Calculated properties

OH-terminated amorphous SiO2 (4.1 OH nm⁻²), reaction [C2H3O2]* + Mo(NtBu)2(NMe2)2 → NMe2* + [C2H3O2]Mo(NtBu)2(NMe2) (Mo(NtBu)2(NMe2)2 = bis(tert-butylimido)bis(dimethylamido)molybdenum) at a full inhibitor layer of acetic acid (bound by AcOH + OH* → C2H3O2* + H2O; 3.4 per nm²), supercell area 1.45 nm², p_gas = 10 Pa / transition-state theory on rev-vdW-DF2//r²SCAN+rVV10 (remark: not checked against measurements; from a constrained structure, not a true saddle; one patch of a glass that a learned potential made; the slab has a lower form; with estimated vibrations) / lg(r_net / s⁻¹) per site, competing pathways excluded, T = 150 °C: -12.2 / lg(r_net / s⁻¹) per site, competing pathways excluded, T = 250 °C: -10.7 / lg(r_net / s⁻¹) per site, competing pathways excluded, T = 350 °C: -9.7
bare W(110) slab, reaction [C2H5O]* + HfI4 → I* + [C2H5O]HfI3 at a full inhibitor layer of ethanol (bound by EtOH → C2H5O* + ½ H2; 6.7 per nm²), less one molecule per cell,, supercell area 1.48 nm², p_gas = 10 Pa / transition-state theory on rev-vdW-DF2//r²SCAN+rVV10 (remark: not checked against measurements; a lower path may exist; from a constrained structure, not a true saddle; the reference layer relaxed to a lower form; the separated products may be too high; the top may be a constrained point on the way into the layer; with estimated vibrations) / lg(r_net / s⁻¹) per site, competing pathways excluded, T = 150 °C: -20.1 / lg(r_net / s⁻¹) per site, competing pathways excluded, T = 250 °C: -16.5 / lg(r_net / s⁻¹) per site, competing pathways excluded, T = 350 °C: -14.0
OH-terminated amorphous Al2O3 (7.2 OH nm⁻²), reaction O-H* + MoCp2H2 → O-MoH2(C5H5)* + CpH (MoCp2H2 = bis(cyclopentadienyl)dihydridomolybdenum), supercell area 1.11 nm², p_gas = 10 Pa / transition-state theory on optB88-vdW//r²SCAN+rVV10 (remark: r2SCAN+rVV10 missed its lab check on sticking probabilities; one patch of a glass that a learned potential made; the slab has a lower form) / lg(r_net / s⁻¹) per site, competing pathways excluded, T = 150 °C: -4.7 / lg(r_net / s⁻¹) per site, competing pathways excluded, T = 250 °C: -3.5 / lg(r_net / s⁻¹) per site, competing pathways excluded, T = 350 °C: -3.1 / lg(r_net / s⁻¹) per site, competing pathways excluded, T = 450 °C: -2.7
bare Ru(0001), reaction Hf(NMe2)4 → Hf(NMe2)3* + NMe2* (Hf(NMe2)4 = tetrakis(dimethylamido)hafnium) at a full inhibitor layer of isopropanol (bound by iPrOH → C3H7O* + ½ H2; 3.8 per nm²), less one molecule per cell,, 1.57 nm² cell, gas at 10 Pa / transition-state theory on r²SCAN+rVV10 (remark: not checked against measurements; no saddle was found; the inhibitors move aside, over an unknown barrier; the product can fall back, so it assumes a further step that takes 1 s; the products lie above the transition state; with estimated vibrations) / lg(r_net / s⁻¹) per site, competing pathways excluded, T = 150 °C: -16.4 / lg(r_net / s⁻¹) per site, competing pathways excluded, T = 250 °C: -17.1 / lg(r_net / s⁻¹) per site, competing pathways excluded, T = 350 °C: -17.5
amorphous Si3N4 with 4.3 NH2 and 4.3 NH per nm², reaction Ge2H6 → Ge2H5* + H* (with the H going to the surface's N, opening one of the surface's Si-N bonds), 1.16 nm² cell, gas at 10 Pa / transition-state theory on optB88-vdW//r²SCAN+rVV10 (remark: r2SCAN+rVV10 missed its lab check on sticking probabilities; its edge-sharing tetrahedra may be unusually reactive; one patch of a glass that a learned potential made; the product can fall back, so it assumes a further step that takes 1 s; the slab has a lower form; with estimated vibrations) / lg(r_net / s⁻¹) per site, competing pathways excluded, T = 150 °C: -10.1 / lg(r_net / s⁻¹) per site, competing pathways excluded, T = 250 °C: -10.5 / lg(r_net / s⁻¹) per site, competing pathways excluded, T = 350 °C: -10.8 / lg(r_net / s⁻¹) per site, competing pathways excluded, T = 450 °C: -11.0
OH-terminated amorphous HfO2 (6.7 OH nm⁻²), reaction O-H* + HfCp(OMe)3 → O-Hf(OMe)3* + CpH (HfCp(OMe)3 = (cyclopentadienyl)trimethoxohafnium) at a full inhibitor layer of bis(dimethylamino)dimethylsilane (bound by SiMe2(NMe2)2 + H* → SiC4H12N* + C2H7N; 1.7 per nm²), less one molecule per cell,, supercell area 1.19 nm², p_gas = 10 Pa / transition-state theory on optB88-vdW//r²SCAN+rVV10 (remark: not checked against measurements; a higher saddle may lie on the way; one patch of a glass that a learned potential made; with estimated vibrations) / lg(r_net / s⁻¹) per site, competing pathways excluded, T = 150 °C: 1.4 / lg(r_net / s⁻¹) per site, competing pathways excluded, T = 250 °C: 2.3 / lg(r_net / s⁻¹) per site, competing pathways excluded, T = 350 °C: 0.8
clean TiN(100), reaction Ru(tmm)(CO)3 → Ru(tmm)(CO)2* + CO* (Ru(tmm)(CO)3 = tricarbonyl(trimethylenemethane)ruthenium) at a full inhibitor layer of CF3COOH (bound by CF3COOH → C2O2F3* + ½ H2; 5.6 per nm²), less one molecule per cell,, supercell area 1.78 nm², p_gas = 10 Pa / transition-state theory on rev-vdW-DF2//r²SCAN+rVV10 (remark: not checked against measurements; from a constrained structure, not a true saddle; its electronic state is in doubt; the product can fall back, so it assumes a further step that takes 1 s; with estimated vibrations) / lg(r_net / s⁻¹) per site, competing pathways excluded, T = 150 °C: -24.1 / lg(r_net / s⁻¹) per site, competing pathways excluded, T = 250 °C: -22.1 / lg(r_net / s⁻¹) per site, competing pathways excluded, T = 350 °C: -20.7
bare Mo(110), reaction PhNMe2 → C8H10N* + H* (by C-H scission; PhNMe2 = N,N-dimethylaniline), 1.12 nm² cell, gas at 10 Pa / transition-state theory on optB88-vdW//r²SCAN+rVV10 (remark: r2SCAN+rVV10 missed its lab check on sticking probabilities) / lg(r_net / s⁻¹) per site, competing pathways excluded, T = 150 °C: 3.4 / lg(r_net / s⁻¹) per site, competing pathways excluded, T = 250 °C: 4.3 / lg(r_net / s⁻¹) per site, competing pathways excluded, T = 350 °C: 4.3 / lg(r_net / s⁻¹) per site, competing pathways excluded, T = 450 °C: 4.3